Relaxed structures from a DFT study of interstitial Be at the Ga core of the 90° Shockley partial in GaSb (F-43m)

They can include metastable forms and reference structures, such as a clean host or a free molecule. Learned potentials proposed many of the starting structures, and made any amorphous part.

The defect in the dipole's cell (BeGa288Sb288, charge +2), relaxed in r2SCAN:
577
Lattice="21.2393 -21.3152 0.0118 23.7565 21.3152 -0.032 0 0 17.3492" pbc="T T T"
Ga 19.477 -13.751 0.006
Ga 26.938 -13.708 0.004
Sb 11.877 -11.104 0.015
Sb 19.44 -11.089 0.008
Sb 26.912 -11.069 0.002
Ga 21.948 -10.206 0.006
Sb 29.423 -7.557 0.004
Sb 21.982 -7.546 0.011
Ga 16.982 -6.659 0.003
Ga 24.489 -6.653 0.007
Ga 31.916 -6.7 0.022
Ga 9.297 -6.631 0.002
Sb 31.965 -4.051 0.018
Sb 17.109 -3.995 0.005
Sb 24.611 -3.993 0.009
Ga 19.661 -3.112 0.008
Ga 27.123 -3.098 0
Sb 20.021 -0.465 0.017
Sb 3.852 -0.432 0.005
Ga 22.534 0.462 -0.009
Sb 22.856 3.108 0.009
Sb 38.346 3.06 -0.002
Sb 15.517 3.244 0.038
Ga 25.381 4.015 0.002
Ga 40.841 4.015 -0.02
Ga 18 4.067 0.022
Sb 33.093 6.6 0.019
Sb 18.071 6.697 0.021
Sb 25.499 6.671 0.001
Ga 28.021 7.55 0
Ga 35.623 7.515 -0.012
Ga 13.132 7.577 0.003
Ga 20.557 7.574 0.006
Sb 13.124 10.198 -0.004
Sb 20.578 10.218 0.006
Sb 28.06 10.214 -0.006
Ga 15.611 11.055 0.035
Ga 23.065 11.116 -0.008
Ga 30.578 11.094 0.004
Sb 23.029 13.771 -0.015
Sb 30.551 13.766 -0.016
Ga 18.056 14.576 -0.015
Ga 25.522 14.664 -0.022
Ga 20.404 18.183 -0.025
Ga 33.07 3.907 0.067
Sb 15.584 13.688 0.072
Ga 34.466 -3.262 0.189
Ga 14.946 0.687 0.388
Sb 34.986 -0.683 0.692
Ga 12.69 0.663 1.46
Sb 37.624 -0.66 1.909
Sb 13.248 -3.893 2.033
Ga 13.174 -6.58 2.105
Sb 31.105 -0.501 2.123
Ga 26.284 0.463 2.097
Ga 42.532 0.471 2.11
Sb 11.878 3.15 2.086
Ga 7.008 4.073 2.126
Ga 9.404 7.601 2.12
Sb 21.658 17.292 2.14
Ga 24.127 18.199 2.13
Sb 23.806 20.859 2.106
Sb 18.384 -18.196 2.165
Ga 20.87 -17.295 2.166
Sb 20.746 -14.642 2.168
Sb 28.178 -14.608 2.153
Ga 15.652 -13.803 2.174
Ga 23.236 -13.753 2.165
Sb 15.648 -11.115 2.171
Sb 23.195 -11.099 2.169
Sb 30.623 -11.091 2.156
Ga 33.121 -10.278 2.172
Ga 10.617 -10.171 2.185
Ga 18.171 -10.214 2.178
Ga 25.682 -10.197 2.173
Sb 33.112 -7.656 2.172
Sb 10.63 -7.47 2.168
Sb 18.211 -7.541 2.189
Sb 25.711 -7.547 2.174
Ga 20.738 -6.66 2.181
Ga 28.206 -6.673 2.172
Sb 5.458 -3.967 2.177
Sb 20.867 -3.997 2.191
Sb 28.302 -4.018 2.17
Ga 38.004 -3.273 2.164
Ga 30.797 -3.158 2.191
Ga 15.87 -3.055 2.155
Ga 23.394 -3.091 2.174
Ga 7.965 -3.022 2.203
Sb 23.734 -0.443 2.157
Ga 5.084 0.461 2.2
Ga 18.919 0.452 2.215
Sb 4.583 3.102 2.153
Sb 19.15 3.106 2.19
Sb 26.632 3.108 2.159
Ga 36.93 3.855 2.16
Ga 21.647 4.008 2.18
Ga 29.205 3.968 2.162
Ga 14.282 4.163 2.167
Sb 29.291 6.642 2.161
Sb 36.88 6.564 2.15
Sb 21.764 6.661 2.175
Sb 14.354 6.768 2.19
Ga 31.837 7.501 2.201
Ga 16.85 7.572 2.189
Ga 24.263 7.567 2.17
Sb 16.857 10.2 2.197
Sb 24.304 10.225 2.165
Sb 31.863 10.197 2.171
Ga 19.334 11.094 2.174
Ga 26.809 11.118 2.16
Sb 19.294 13.738 2.168
Sb 26.787 13.781 2.152
Ga 21.768 14.641 2.155
Ga 29.295 14.682 2.156
Ga 35.587 -6.813 2.281
Sb 7.686 -0.351 2.326
Sb 16.431 -0.439 2.258
Sb 34.285 3.007 2.289
Sb 35.56 -4.184 2.377
Ga 33.55 0.441 2.61
Sb 12.705 -0.411 3.941
Ga 12.069 -3.004 4.238
Sb 41.233 -0.466 4.215
Ga 29.874 0.448 4.243
Ga 38.656 0.449 4.187
Sb 22.115 -18.204 4.333
Ga 24.584 -17.299 4.331
Sb 16.965 -14.656 4.335
Sb 24.47 -14.652 4.335
Ga 19.474 -13.763 4.334
Ga 26.942 -13.754 4.333
Sb 11.877 -11.111 4.347
Sb 19.442 -11.102 4.339
Sb 26.898 -11.113 4.337
Ga 29.383 -10.256 4.335
Ga 14.39 -10.173 4.331
Ga 21.948 -10.215 4.337
Sb 21.986 -7.556 4.341
Sb 29.38 -7.624 4.34
Sb 14.411 -7.48 4.312
Ga 31.878 -6.851 4.342
Ga 24.487 -6.653 4.339
Ga 9.381 -6.51 4.345
Sb 31.88 -4.235 4.335
Sb 24.608 -3.999 4.337
Sb 9.405 -3.796 4.338
Ga 4.111 -3.119 4.33
Ga 27.113 -3.106 4.333
Sb 3.755 -0.46 4.298
Sb 27.386 -0.453 4.307
Ga 1.245 0.46 4.294
Sb 15.437 3.101 4.301
Sb 22.861 3.108 4.347
Sb 38.315 3.092 4.311
Sb 8.191 3.233 4.318
Ga 25.391 4.01 4.332
Ga 40.837 4 4.295
Ga 10.649 4.127 4.265
Sb 10.651 6.748 4.271
Sb 25.512 6.672 4.331
Ga 20.526 7.537 4.341
Ga 35.624 7.502 4.329
Ga 28.037 7.561 4.326
Sb 20.559 10.187 4.337
Sb 28.084 10.234 4.323
Ga 23.046 11.094 4.333
Ga 30.607 11.138 4.33
Sb 23.01 13.749 4.325
Sb 30.616 13.828 4.317
Ga 18.055 14.597 4.346
Ga 25.499 14.641 4.317
Sb 25.384 17.296 4.303
Ga 20.411 18.199 4.303
Ga 16.957 -6.62 4.355
Sb 39.219 -4.072 4.357
Sb 17.054 -3.947 4.372
Ga 19.627 -3.089 4.358
Sb 20.006 -0.444 4.429
Ga 15.183 0.432 4.407
Ga 22.553 0.458 4.366
Sb 30.433 3.063 4.358
Ga 17.924 3.992 4.351
Sb 18.036 6.642 4.353
Sb 33.088 6.59 4.401
Ga 13.122 7.612 4.351
Sb 13.117 10.23 4.352
Ga 15.619 11.037 4.373
Sb 15.603 13.661 4.41
Ga 34.29 -3.292 4.544
Ga 33.055 3.895 4.464
Ga 8.787 0.667 4.623
Sb 33.802 -0.698 5.067
Ga 11.052 0.646 5.686
Sb 31.151 -0.671 6.263
Sb 37.672 -0.508 6.422
Ga 42.478 0.453 6.395
Sb 11.805 3.124 6.399
Sb 23.78 20.861 6.42
Sb 18.351 -18.208 6.5
Ga 20.844 -17.306 6.5
Sb 20.729 -14.651 6.507
Sb 28.171 -14.605 6.515
Ga 15.701 -13.75 6.505
Ga 23.221 -13.761 6.503
Sb 15.672 -11.079 6.494
Sb 23.181 -11.107 6.509
Sb 30.628 -11.113 6.503
Ga 33.112 -10.255 6.533
Ga 10.618 -10.176 6.516
Ga 18.192 -10.203 6.507
Ga 25.668 -10.211 6.501
Sb 25.692 -7.564 6.509
Sb 33.107 -7.63 6.538
Sb 10.627 -7.477 6.512
Sb 18.229 -7.539 6.506
Ga 20.753 -6.661 6.51
Ga 28.186 -6.709 6.507
Ga 13.163 -6.57 6.498
Sb 28.252 -4.067 6.508
Sb 5.418 -4.012 6.49
Sb 20.882 -4.003 6.51
Sb 13.215 -3.876 6.494
Ga 30.742 -3.271 6.482
Ga 37.963 -3.173 6.506
Ga 7.909 -3.061 6.478
Ga 23.409 -3.098 6.509
Sb 23.76 -0.452 6.521
Sb 7.317 -0.443 6.52
Ga 4.837 0.456 6.506
Ga 26.267 0.48 6.498
Sb 4.565 3.115 6.489
Sb 19.111 3.094 6.529
Sb 26.616 3.122 6.508
Ga 14.28 4.014 6.469
Ga 21.63 3.994 6.515
Ga 29.167 4.006 6.497
Ga 37.038 3.984 6.519
Ga 7 4.08 6.496
Sb 14.325 6.657 6.495
Sb 21.752 6.651 6.51
Sb 29.278 6.668 6.504
Sb 36.948 6.652 6.494
Ga 16.814 7.529 6.518
Ga 24.258 7.548 6.501
Ga 31.815 7.54 6.537
Ga 9.415 7.564 6.463
Sb 16.839 10.167 6.539
Sb 24.296 10.206 6.499
Sb 31.855 10.221 6.508
Ga 19.323 11.058 6.505
Ga 26.802 11.093 6.493
Sb 19.295 13.701 6.499
Sb 26.769 13.754 6.484
Ga 21.759 14.639 6.491
Ga 29.273 14.644 6.478
Sb 21.651 17.296 6.479
Ga 24.12 18.201 6.47
Ga 35.594 -6.806 6.584
Sb 35.568 -4.176 6.649
Ga 15.812 -3.034 6.563
Ga 18.715 0.452 6.591
Sb 34.518 3.058 6.632
Sb 16.121 -0.378 6.727
Ga 35.244 0.487 6.94
Sb 11.007 -0.434 8.203
Ga 38.905 0.432 8.544
Ga 30.139 0.45 8.546
Sb 14.444 -7.524 8.641
Ga 11.692 -3.027 8.553
Sb 27.553 -0.456 8.601
Sb 41.389 -0.471 8.611
Sb 8.192 3.102 8.645
Sb 30.47 3.092 8.637
Ga 10.602 4.053 8.556
Sb 10.64 6.685 8.635
Sb 25.394 17.304 8.641
Sb 22.099 -18.207 8.669
Ga 24.567 -17.297 8.663
Sb 16.969 -14.643 8.679
Sb 24.47 -14.644 8.671
Ga 19.476 -13.752 8.681
Ga 26.931 -13.704 8.664
Sb 11.878 -11.105 8.686
Sb 19.44 -11.09 8.682
Sb 26.909 -11.066 8.672
Ga 14.401 -10.205 8.668
Ga 21.947 -10.206 8.68
Ga 29.402 -10.206 8.661
Sb 29.424 -7.562 8.676
Sb 21.982 -7.546 8.685
Ga 16.983 -6.659 8.68
Ga 24.488 -6.652 8.681
Ga 31.915 -6.7 8.695
Ga 9.292 -6.632 8.678
Sb 31.966 -4.051 8.692
Sb 39.206 -4.106 8.651
Sb 9.191 -3.962 8.673
Sb 17.109 -3.996 8.678
Sb 24.611 -3.993 8.683
Ga 4.13 -3.114 8.668
Ga 19.663 -3.113 8.685
Ga 27.122 -3.096 8.674
Sb 3.712 -0.464 8.691
Sb 20.033 -0.467 8.686
Ga 1.185 0.449 8.664
Ga 8.515 0.426 8.683
Ga 22.543 0.46 8.668
Sb 22.856 3.106 8.681
Sb 38.346 3.058 8.672
Sb 15.479 3.245 8.698
Ga 33.072 3.907 8.741
Ga 25.382 4.014 8.676
Ga 40.841 4.013 8.655
Ga 17.985 4.06 8.703
Sb 33.094 6.6 8.693
Sb 18.054 6.688 8.692
Sb 25.498 6.669 8.675
Ga 13.118 7.545 8.658
Ga 28.021 7.547 8.675
Ga 35.625 7.514 8.661
Ga 20.547 7.564 8.681
Sb 13.118 10.173 8.67
Sb 20.566 10.208 8.68
Sb 28.059 10.21 8.669
Ga 15.602 11.041 8.707
Ga 23.055 11.105 8.667
Ga 30.576 11.09 8.679
Sb 15.579 13.676 8.746
Sb 23.015 13.758 8.66
Sb 30.546 13.761 8.658
Ga 18.051 14.569 8.66
Ga 25.506 14.648 8.653
Ga 20.401 18.179 8.65
Ga 34.467 -3.262 8.863
Ga 15.081 0.669 8.997
Sb 34.99 -0.683 9.366
Ga 12.736 0.626 9.902
Sb 37.628 -0.661 10.586
Sb 13.22 -3.871 10.68
Sb 18.38 -18.197 10.844
Ga 20.866 -17.294 10.844
Sb 20.744 -14.642 10.844
Sb 28.161 -14.598 10.818
Ga 15.653 -13.803 10.849
Ga 23.233 -13.752 10.842
Sb 15.649 -11.115 10.843
Sb 23.194 -11.098 10.844
Sb 30.62 -11.095 10.826
Ga 33.119 -10.283 10.839
Ga 25.68 -10.195 10.845
Sb 33.111 -7.66 10.844
Sb 10.63 -7.48 10.837
Sb 25.711 -7.546 10.847
Ga 28.206 -6.672 10.842
Ga 13.168 -6.573 10.772
Sb 28.303 -4.017 10.842
Ga 38.004 -3.275 10.84
Ga 15.86 -3.078 10.831
Ga 23.396 -3.093 10.849
Sb 31.105 -0.5 10.797
Sb 23.735 -0.444 10.837
Ga 4.964 0.46 10.834
Ga 26.285 0.462 10.774
Ga 42.513 0.468 10.802
Sb 4.561 3.112 10.817
Sb 11.792 3.113 10.754
Sb 26.635 3.108 10.832
Ga 36.931 3.854 10.835
Ga 29.207 3.967 10.836
Ga 6.986 4.091 10.785
Sb 29.293 6.641 10.836
Sb 36.881 6.563 10.824
Sb 21.764 6.661 10.848
Ga 9.391 7.595 10.774
Ga 24.264 7.565 10.843
Sb 24.301 10.222 10.839
Sb 31.863 10.195 10.846
Ga 19.32 11.077 10.849
Ga 26.806 11.114 10.834
Sb 19.284 13.725 10.844
Sb 26.78 13.776 10.826
Ga 21.759 14.631 10.832
Ga 29.286 14.676 10.827
Sb 21.649 17.284 10.818
Ga 24.117 18.193 10.811
Sb 23.778 20.853 10.814
Ga 10.62 -10.179 10.858
Ga 18.172 -10.215 10.854
Sb 18.212 -7.541 10.865
Ga 20.74 -6.662 10.857
Sb 5.436 -3.973 10.851
Sb 20.869 -3.998 10.867
Ga 30.798 -3.156 10.864
Ga 7.932 -3.015 10.87
Sb 16.456 -0.459 10.927
Ga 18.947 0.452 10.888
Sb 19.153 3.105 10.862
Ga 21.654 4.009 10.853
Ga 14.283 4.104 10.877
Sb 14.316 6.726 10.861
Ga 16.827 7.541 10.863
Ga 31.838 7.499 10.876
Sb 16.839 10.177 10.871
Ga 35.586 -6.815 10.953
Sb 7.532 -0.355 10.98
Sb 34.286 3.007 10.963
Sb 35.56 -4.186 11.051
Ga 33.552 0.441 11.283
Ga 10.53 1.031 12.215
Sb 12.795 -0.525 12.609
Ga 12.021 -3.119 12.93
Sb 41.227 -0.467 12.907
Ga 29.875 0.447 12.917
Ga 38.652 0.449 12.868
Sb 22.117 -18.203 13.011
Ga 24.588 -17.3 13.01
Sb 16.966 -14.656 13.011
Sb 24.468 -14.653 13.012
Ga 19.475 -13.764 13.012
Ga 26.936 -13.747 13.005
Sb 11.878 -11.115 13.021
Sb 19.443 -11.103 13.015
Sb 26.896 -11.107 13.01
Ga 29.38 -10.25 13.001
Ga 14.39 -10.175 13.001
Ga 21.95 -10.216 13.014
Sb 21.988 -7.558 13.017
Sb 29.378 -7.62 13.01
Sb 14.41 -7.478 12.979
Ga 31.878 -6.849 13.013
Ga 24.488 -6.655 13.014
Ga 16.957 -6.623 13.032
Ga 9.376 -6.538 13.011
Sb 31.88 -4.234 13.008
Sb 39.217 -4.074 13.034
Sb 24.61 -4 13.012
Sb 9.369 -3.825 13
Ga 4.111 -3.106 13.01
Ga 19.63 -3.09 13.032
Ga 27.115 -3.107 13.007
Sb 27.388 -0.454 12.983
Sb 3.764 -0.448 13.002
Ga 1.249 0.461 12.99
Ga 22.551 0.459 13.044
Be 8.381 0.779 12.991
Sb 15.461 3.12 13.008
Sb 22.868 3.108 13.019
Sb 30.433 3.063 13.033
Sb 38.315 3.092 12.988
Sb 8.103 3.188 12.985
Ga 17.96 4.004 13.031
Ga 25.397 4.009 13.004
Ga 40.837 4 12.973
Ga 10.531 4.18 12.961
Sb 18.04 6.65 13.028
Sb 25.513 6.672 13.005
Sb 10.634 6.789 12.957
Ga 20.533 7.542 13.015
Ga 35.625 7.499 13.004
Ga 13.125 7.613 13.026
Ga 28.037 7.56 13
Sb 13.112 10.231 13.022
Sb 20.561 10.19 13.011
Sb 28.083 10.233 12.997
Ga 15.617 11.034 13.048
Ga 23.048 11.098 13.008
Ga 30.605 11.134 13.004
Sb 23.012 13.752 13.001
Sb 30.609 13.824 12.988
Ga 18.053 14.595 13.022
Ga 25.502 14.645 12.993
Sb 25.386 17.3 12.981
Ga 20.409 18.198 12.982
Sb 17.055 -3.947 13.05
Sb 19.998 -0.443 13.117
Ga 15.287 0.465 13.087
Ga 33.055 3.894 13.139
Sb 33.088 6.589 13.076
Sb 15.601 13.659 13.084
Ga 34.29 -3.291 13.217
Sb 33.801 -0.697 13.74
Ga 11.809 0.651 14.836
Sb 31.152 -0.671 14.937
Sb 7.579 -0.332 15.022
Ga 7.944 -2.999 15.141
Sb 37.665 -0.507 15.101
Ga 5.014 0.453 15.144
Ga 42.49 0.456 15.081
Sb 11.83 3.262 15.086
Ga 24.129 18.208 15.149
Sb 23.8 20.868 15.117
Sb 18.356 -18.206 15.178
Ga 20.851 -17.307 15.178
Sb 20.732 -14.652 15.185
Sb 28.171 -14.586 15.189
Ga 15.7 -13.75 15.179
Ga 23.225 -13.764 15.184
Sb 15.672 -11.08 15.166
Sb 23.183 -11.109 15.186
Sb 30.625 -11.085 15.176
Ga 10.618 -10.184 15.19
Ga 18.192 -10.204 15.181
Ga 25.67 -10.213 15.18
Ga 33.114 -10.245 15.207
Sb 25.693 -7.566 15.185
Sb 33.108 -7.622 15.21
Sb 10.625 -7.486 15.185
Sb 18.23 -7.541 15.181
Ga 20.754 -6.661 15.184
Ga 28.187 -6.709 15.181
Ga 13.165 -6.598 15.175
Sb 28.253 -4.067 15.183
Sb 5.45 -3.972 15.164
Sb 20.883 -4.004 15.185
Sb 13.229 -3.904 15.176
Ga 30.743 -3.272 15.157
Ga 37.962 -3.171 15.181
Ga 23.409 -3.099 15.183
Ga 15.819 -3.023 15.239
Sb 23.758 -0.452 15.199
Ga 26.266 0.479 15.173
Sb 4.581 3.105 15.166
Sb 19.132 3.095 15.207
Sb 26.616 3.121 15.183
Ga 21.646 3.998 15.186
Ga 29.167 4.005 15.172
Ga 37.036 3.984 15.195
Ga 6.997 4.105 15.19
Ga 14.349 4.077 15.181
Sb 14.342 6.706 15.18
Sb 21.759 6.656 15.184
Sb 29.277 6.668 15.179
Sb 36.947 6.652 15.171
Ga 16.839 7.549 15.201
Ga 31.814 7.538 15.212
Ga 9.403 7.601 15.157
Ga 24.265 7.556 15.174
Sb 16.847 10.183 15.215
Sb 24.305 10.216 15.173
Sb 31.854 10.219 15.183
Ga 19.333 11.068 15.182
Ga 26.812 11.108 15.167
Sb 19.302 13.71 15.175
Sb 26.787 13.774 15.157
Ga 21.766 14.646 15.167
Ga 29.294 14.675 15.153
Sb 21.658 17.303 15.155
Ga 35.596 -6.802 15.259
Sb 35.567 -4.173 15.324
Ga 18.693 0.456 15.278
Sb 34.516 3.059 15.308
Sb 16.077 -0.361 15.458
Ga 35.239 0.488 15.616
Sb 11.071 -0.489 17.077
Ga 30.14 0.449 17.22
Ga 38.902 0.434 17.219
Sb 22.116 -18.208 17.344
Ga 24.586 -17.307 17.345
Sb 24.479 -14.651 17.348
Ga 14.402 -10.212 17.342
Ga 29.401 -10.198 17.344
Sb 14.446 -7.535 17.322
Sb 39.208 -4.101 17.326
Sb 9.203 -3.96 17.337
Ga 4.16 -3.093 17.346
Ga 11.735 -3.106 17.26
Sb 27.554 -0.458 17.275
Sb 41.385 -0.469 17.285
Ga 1.28 0.455 17.328
Ga 8.562 0.498 17.32
Sb 30.468 3.091 17.312
Sb 8.247 3.156 17.321
Ga 10.671 4.107 17.325
Sb 10.649 6.731 17.307
Sb 25.42 17.322 17.315
Sb 16.969 -14.641 17.353
